Calculated properties

monoclinic ordered TaPtS3Te0.5Se0.5 (Cm) was studied in DFT-HSE06, where its density of states within about 0.4 eV of the Fermi level equals 0.256 states/eV per atom.